At the r2SCAN0 level, rhombohedral NaLi₂AsBr₆ in R3̄ shows a calculated Eg of 4.79 eV.
At the HSE06 level, tetragonal FrGe₂F₅ in I4/mmm (remark: without LO-TO splitting) shows an ω_max(Γ) of 245 cm-1.
According to HSEsol, orthorhombic ordered RbI₀.₅Cl₀.₅ in Amm2 has a mean atomic volume of 41.6 Å3/atom.
According to HSE06+D3(BJ), Ga4Al4TeSe7 in P3m1 (-1% uniaxial strain along [11-20]) has a mean atomic volume of 24.2 Å3/atom.
At the r²SCAN level, hexagonal VP in P6̄m2 shows a ρ × λ parallel to the c axis of 23.94 10⁻¹⁶ Ω m².
According to PBEsol, Cu3Au-type VIr₃ has a D(E) averaged from about 0.2 eV below to about 0.2 eV above EF of 0.552 states/eV per atom, an average Fermi velocity of 4.756 10⁵ m/s, a direction-averaged ωp of 5.563 eV and a product of resistivity and electron mean free path, averaged over directions of 10.34 10⁻¹⁶ Ω m².
At the PET-OMat-S (machine-learned potential) level, hexagonal AgCuGa₂O₄ in P6̄m2 ((0001)-plane biaxial strain: -1.2%) shows a mean atomic volume of 11.7 Å3/atom.
According to r²SCAN, RuCo2Ag in P3m1 (remark: without LO-TO splitting) has an ω_max(Γ) of 300 cm-1.
At the PBEsol level, RhSbO4 in Cmmm shows a D(E) averaged from about 0.2 eV below to about 0.2 eV above EF of 0.162 states/eV per atom and a product of resistivity and electron mean free path, averaged over directions of 47.23 10⁻¹⁶ Ω m².
At the PBEsol level, orthorhombic Cu₃Ge (under biaxial strain of +1.5% in the (001) plane, other dimensions fixed) shows a lowest Γ-point phonon frequency excluding acoustic modes (imaginary reported as negative) of 100.1 cm-1.
At the PBEsol level, hexagonal WVRu₆ in P6̄m2 shows a K0 of 322 GPa.
According to HSE06, orthorhombic LuTiNO₂ in I2₁2₁2₁ (lattice fixed to that of LaTiNO₂) has a calculated direct gap Eg,dir of 2.764 eV.